Calculated properties

HfZrO4 (HZO) in Pc, defect pair of a N-for-O substitution and a C-for-O substitution, polar orthorhombic phase, Hf and Zr in alternate (001) planes, charge +1, on the O site with 2 Hf at 2.12 to 2.24 Å and 2 Zr at 2.15 to 2.26 Å and the O site with 2 Hf at 2.13 to 2.25 Å and 2 Zr at 2.13 to 2.26 Å, atom: Zr with 5 O at 2.04 to 2.28 Å, 1 N at 2.17 Å and 1 C at 2.20 Å, 2.2 Å from the defect by r2SCAN ΔSCF (remark: such values missed their lab check, which had only other elements) => Zr 3d core-level shift relative to the perfect crystal -1.16 eV, initial-state contribution to the Zr 3d core-level shift relative to the perfect crystal -0.87 eV, screening contribution to the Zr 3d binding-energy shift with respect to the pristine crystal -0.29 eV
orthorhombic Hf0.5Zr0.5O2(100) on amorphous SiO2, Zr atom (bonded to 6 O at 2.04 to 2.25 Å; 2.3 Å from the defect's centre; 1.0 Å into the orthorhombic Hf0.5Zr0.5O2 from the interface) at an O vacancy (charge -1; spin moment 1 μB; 0.3 Å into the orthorhombic Hf0.5Zr0.5O2 from the interface) in a stack by r2SCAN ΔSCF on HSE06 geometries (remark: atoms' shifts narrowly missed their lab check; one small model of the interface; the alloy is an ordered stand-in; the mean of any spin-split line; includes a move of the unpaired electrons, which photoemission may not show) => defect-induced shift in the Zr 3d binding energy of the same atom -1.76 eV
baddeleyite (zirconium oxide), Pb-for-Zr substitution, charge 0, atom: Zr with 7 O at 2.05 to 2.28 Å, 3.5 Å from the defect by PBEsol ΔSCF on r2SCAN geometries (remark: such values missed their lab check, which had only other elements) => Zr 3d core-level shift relative to the perfect crystal -0.08 eV
layer of (001)-oriented m-ZrO2 with an amorphous SiO2 underlayer, Zr atom (bonded to 6 O at 1.91 to 2.22 Å; 1.7 Å into the monoclinic ZrO2 from the interface) in a stack by r2SCAN ΔSCF on HSE06 geometries (remark: atoms' shifts narrowly missed their lab check; one small model of the interface) => Zr 3d XPS chemical shift from the mean line in the interior of the monoclinic ZrO2 layer -0.27 eV